Simulation summary

| Crystal | Space group | Theory | Remark | E_form [eV atom⁻¹] | experimental value |
|---|---|---|---|---|---|
| Sn3Si5C4Ge4 | Cm | PET-MAD-S 1.6 (machine-learned potential) | - | 0.30 | - |
| Pd2K4H6BrCl | Imm2 | hybrid DFT (HSE06) | - | -0.67 | - |
| Ga2CaSr | Amm2 | DFT (PBEsol) | - | -0.44 | - |
| Mn2Pt2PdCo4 | C2/m | DFT (PBEsol) | - | 0.02 | - |
| CdK2GeSe4 | I-42m | DFT (r2SCAN) | - | -0.96 | - |
| Mo3W4C7 | P-6m2 | hybrid DFT (HSE06) | - | -0.20 | - |
| Ba4TeSeH4 | Cmmm | PET-MAD-S 1.6+D3(BJ) (machine-learned potential) | - | -1.30 | - |
| Au8Pd2Y | C2/m | WC | doubtful: it includes the strain energy of another functional's geometry | -0.30 | - |
| Y2CoAl | P4/mmm | r2SCAN-L | doubtful: it includes the strain energy of another functional's geometry | -0.39 | - |
| WMo3S8 | Imm2 | r2SCAN+D3(BJ)-ATM | doubtful: it includes the strain energy of another functional's geometry | -1.05 | - |
| ZnCuMg4 | I422 | r2SCAN+D3(BJ) | - | -0.08 | - |
| SnMoSe4 | Pmmn | rev-vdW-DF2 | - | -0.27 | - |
| Ba2SiO4 | P21/m | DFT (r2SCAN) | - | -3.19 | Ba2SiO4 (Pnma): formation enthalpy = -549.03 kcal/mol (298 K) |
| NiTbMg | Cmcm | SevenNet-0 (machine-learned potential) | - | -0.34 | - |
| Tl2YNaCl6 | R-3 | DFT (PBEsol) | - | -1.73 | - |
| CdZn3Ca3 | Imm2 | PET-MAD-S 1.6 (machine-learned potential) | - | -0.26 | - |
| Ru8Si3Ge | Pm | DFT (r2SCAN) | - | -0.32 | - |
| TaScS4 | P2/m | DFT (LDA) | doubtful: it includes the strain energy of another functional's geometry | -1.45 | - |
| CaCs4F5 | I4/m | DFT (r2SCAN) | - | -2.98 | - |
| Zn2CuY3Mg3 | P-62m | DFT (r2SCAN) | - | -0.30 | - |
| GaYI2Cl2 | P-1 | DFT (LDA) | - | -1.66 | - |
| Ca8PN4 | F-43m | PET-OMat-S (machine-learned potential) | - | -0.82 | - |
| Pd12TiZr3 | P-3m1 | rev-vdW-DF2 | doubtful: it includes the strain energy of another functional's geometry | -0.79 | - |
| InCuSc | P-62m | hybrid DFT (HSE06) | doubtful: it includes the strain energy of another functional's geometry | -0.44 | - |